When an O atom (bonded to 1 Ga and 3 Zn; 2.45 Å from the defect) at interstitial H (charge -1; as H on metal; nearest metals Zn at 1.7 Å, Zn at 1.7 Å, Zn at 2.6 Å, Ga at 2.7 Å and Zn at 2.7 Å) in Ga-Zn-O in the amorphous phase (Ga:Zn at. ratio 1:2) is calculated with LAK on r2SCAN geometries (remark: such values missed their lab check; a learned potential made the glass; usually not the lowest form at this charge), the nuclear quadrupole coupling constant C_Q of ¹⁷O is -3.92 MHz.
We ran HSE06 on r2SCAN geometries on an O atom (bonded to 2 In and 1 Ga; to 1 In and 2 Ga without the defect; 2.37 Å from the defect) at an O vacancy (charge +2; the missing O was bonded to 2 In and 1 Ga; nearest metals Ga at 2.1 Å, In at 2.2 Å, In at 2.4 Å, Ga at 2.9 Å and Ga at 3.4 Å) in In-Ga-O in the amorphous phase (In:Ga at. ratio 1:2) (remark: such values missed their lab check; a learned potential made the glass) and found that its nuclear quadrupole coupling constant C_Q of ¹⁷O is 6.21 MHz.
We ran LAK on r2SCAN geometries on an O atom (bonded to 2 In and 1 Ga; 3.70 Å from the defect) at an O vacancy holding one H (charge +1; as H on metal; the missing O was bonded to 1 In, 1 Ga and 1 Zn; nearest metals Ga at 1.7 Å, In at 2.3 Å, Zn at 2.4 Å, In at 3.3 Å and Zn at 3.3 Å) in amorphous oxide with a metal composition of In:Ga:Zn = 2:1:2 (remark: such values missed their lab check; a learned potential made the glass) and found that its nuclear quadrupole coupling constant C_Q of ¹⁷O is 4.73 MHz.
We ran LAK on r2SCAN geometries on an O atom (bonded to 3 In and 1 Ga; 3.74 Å from the defect) at an O vacancy (charge +2; the missing O was bonded to 3 In; nearest metals In at 2.7 Å, In at 2.7 Å, Ga at 2.8 Å, In at 2.9 Å and In at 3.2 Å) in In-Ga-O in the amorphous phase (In:Ga at. ratio 1:1) (remark: such values missed their lab check; a learned potential made the glass) and found that its nuclear quadrupole coupling constant C_Q of ¹⁷O is 2.08 MHz.
We ran LAK on r2SCAN geometries on an O atom (bonded to 1 In, 1 Ga and 2 Zn; 3.65 Å from the defect) at interstitial H (charge +1; as a hydroxyl; nearest metals Zn at 2.4 Å, Zn at 2.4 Å, In at 2.5 Å, In at 2.6 Å and In at 2.7 Å) in amorphous oxide with a metal composition of In:Ga:Zn = 2:1:3 (remark: such values missed their lab check; a learned potential made the glass; the sign means little, as η is near 1) and found that its nuclear quadrupole coupling constant C_Q of ¹⁷O is 1.77 MHz.
When an O atom (neighbours Zn at 1.94 Å (which has 4 O), Zn at 1.96 Å (3 O), In at 2.26 Å (5 O), In at 2.32 Å (6 O); 2.61 Å from the defect) at an O vacancy holding one H (charge +1; as H on metal; the missing O was bonded to 4 Zn; nearest metals Zn at 1.9 Å, Zn at 1.9 Å, Zn at 2.0 Å, Zn at 2.5 Å and Zn at 3.5 Å) in amorphous In-Zn oxide (In:Zn = 1:2) is calculated with HSE06 on r2SCAN geometries (remark: such values missed their lab check; a learned potential made the glass), the nuclear quadrupole coupling constant C_Q of ¹⁷O is -1.61 MHz and the EFG tensor asymmetry is 0.43.
When an O atom (bonded to 1 In and 2 Ga; to 2 In and 2 Ga without the defect; 3.07 Å from the defect) at an O vacancy with one H 2.3 Å away (charge -1; as H on metal; the missing O was bonded to 1 In, 2 Ga and 1 Zn; the metals nearest to the vacant site are Ga at 1.6 Å, In at 1.7 Å, Ga at 2.5 Å, Zn at 2.6 Å and In at 3.7 Å) in amorphous In-Ga-Zn oxide (In:Ga:Zn = 1:2:1) is calculated with LAK on r2SCAN geometries (remark: such values missed their lab check; a learned potential made the glass; metals trap two of the electrons, and in HSE06 such forms are almost never as stable as charge +1), the nuclear quadrupole coupling constant C_Q of ¹⁷O is 3.96 MHz.
We ran r2SCAN meta-GGA on an O atom (bonded to 2 Ga and 1 Zn; 2.56 Å from the defect) at an O vacancy holding two H (charge 0; as two H on metals; the missing O was bonded to 3 In and 1 Ga; nearest metals Ga at 1.9 Å, In at 2.3 Å, In at 2.4 Å, In at 2.8 Å and Zn at 3.3 Å) in amorphous InGaZnO4 of low density (5.53 g/cm³) (remark: such values missed their lab check; a learned potential made the glass; includes a lasting rearrangement of the glass) and found that its nuclear quadrupole coupling constant C_Q of ¹⁷O is 5.28 MHz and its EFG tensor asymmetry is 0.62.
We ran LAK on r2SCAN geometries on an O atom (bonded to 4 In at 2.15 to 2.28 Å) in In-Ga-O in the amorphous phase (In:Ga at. ratio 3:1) (defect-free, quenched sample 6) (remark: such values missed their lab check; a learned potential made the glass) and found that its nuclear quadrupole coupling constant C_Q of ¹⁷O is 2.76 MHz.
We ran HSE06 on r2SCAN geometries on an O atom (bonded to 3 In and 1 Ga; to 2 In and 1 Ga without the defect; 2.87 Å from the defect) at an O vacancy holding one H (charge -1; as H on metal; the missing O was bonded to 2 In and 1 Ga; nearest metals In at 1.6 Å, Ga at 1.8 Å, In at 2.2 Å, In at 3.5 Å and In at 3.5 Å) in In-Ga-O in the amorphous phase (In:Ga at. ratio 2:1) (remark: such values missed their lab check; a learned potential made the glass; it may ionize in a larger cell; metals trap two of the electrons, and in HSE06 such forms are almost never as stable as charge +1) and found that its nuclear quadrupole coupling constant C_Q of ¹⁷O is -4.55 MHz.
We ran HSE06 on r2SCAN geometries on an O atom (bonded to 1 In, 1 Ga and 1 Zn; 3.14 Å from the defect) at an O vacancy with one H 2.9 Å away (charge -1; as H on metal; the missing O was bonded to 2 In, 1 Ga and 1 Zn; the metals nearest to the vacant site are Ga at 1.6 Å, In at 1.9 Å, Zn at 2.3 Å, In at 2.3 Å and Zn at 3.0 Å) in amorphous oxide with a metal composition of In:Ga:Zn = 2:1:1 (remark: such values missed their lab check; a learned potential made the glass; it may ionize in a larger cell; metals trap two of the electrons, and in HSE06 such forms are almost never as stable as charge +1) and found that its nuclear quadrupole coupling constant C_Q of ¹⁷O is 5.86 MHz.
When an O atom (bonded to 3 Ga at 1.85 to 1.94 Å) in In-Ga-O in the amorphous phase (In:Ga at. ratio 1:5) (defect-free, quenched sample 3) is calculated with r2SCAN with semicore states (remark: such values missed their lab check; a learned potential made the glass), the nuclear quadrupole coupling constant C_Q of ¹⁷O is 6.18 MHz.